{"compound": "HfO4Zr", "space_group": "Pc, no. 7", "system": "(C(O)–C(O)) defect complex, polar orthorhombic phase, Hf and Zr in alternate (001) planes, charge +1, spin 1/2, on the O site with 2 Hf and 2 Zr at a mean 2.19 Å and the O site with 2 Hf and 2 Zr at a mean 2.19 Å, about C1 symmetry, nucleus: O with 2 Hf at 2.05 to 2.12 Å and 1 Zr at 2.06 Å, 2.71 Å from the atom with the most spin", "method": "hybrid DFT (HSE06)", "remark": "this charge is never the stable one", "p-orbital spin population in the atom's PAW sphere [electrons]": 0.016}
{"compound": "monoclinic HfO2", "system": "(F(i)–Nb(Hf)) defect complex, charge +1, spin 1/2, about C1 symmetry, nucleus: O with 1 F at 2.09 Å, 3 Hf at 2.18 to 2.23 Å and 1 O at 2.23 Å, with the most spin", "method": "hybrid DFT (HSE06)", "p-orbital spin population in the atom's PAW sphere [electrons]": 0.616}